tetragonal FePt<sub>4</sub>Zn (P4/mmm, #123) / GGA-PBEsol / bulk modulus B<sub>0</sub>: 240 GPa
tetragonal Mn<sub>2</sub>CoZnC (P4/mmm, #123) / GGA-PBEsol / net spin moment: 0.98 μB per atom
monoclinic Al<sub>2</sub>Te<sub>2</sub>S<sub>3</sub> (C2/m, #12) / r²SCAN+rVV10 (remark: doubtful) / orientationally averaged effective hole mass (harmonic average): 0.239 m₀
orthorhombic In<sub>3</sub>Al<sub>2</sub>Sb<sub>2</sub>As<sub>3</sub> (Imm2, #44) / HSE / computed VBM–CBM gap: 0.66 eV
La3NbO7 (Cmcm), +2.4% uniaxial strain along [010] / MACE-MPA-0 (machine-learned potential) / E<sub>strain</sub>: 3.415 meV/atom / uniaxial stress (+ tensile, − compressive): 2.965 GPa
Ta2Mo2CN3 (P3m1), -1% uniaxial strain along [0001] / r²SCAN / average Poisson strain: 0.264 %
Ti2Au2AlIn (P-4m2) / DFT-LDA / elastic stiffness c33: 189.9 GPa / elastic stiffness c44: 67.69 GPa / ν (Hill average): 0.320 / speed of sound (longitudinal, polycrystalline): 4.754 km s⁻¹ / polycrystalline transverse sound velocity: 2.448 km s⁻¹ / Debye temperature from elastic wave velocities: 306.8 K
tetragonal BaCe<sub>4</sub>Y<sub>4</sub> (I4/mmm, #139) / HSE / heat of formation: 0.22 eV atom⁻¹